Computed values

BEEF-vdW run on Co2MnPd3Ti3Zr3 (#35) finished: energy of formation = -0.4 eV/atom
hybrid DFT (HSE06) run on D1a MoNi4 finished: energy of formation = 0.1 eV/atom